Simulation summary

Within r2SCAN, polar orthorhombic (Pca21) HfO2 with Y on 3.12% of the cation sites and H on 1.56% of the anion sites (stress-free, one quasi-random Hf31YO63H cell, uniform polarization reversal through the tetragonal structure) (remark: not checked against measurements) is found to have a polarization reversal barrier of 79.7 meV per formula unit, an end-point energy difference of the switching path (final minus initial) at fixed dopant arrangement of 6.8 meV per formula unit and a Ps = ΔP/2 along the c axis of 50.2 μC cm⁻².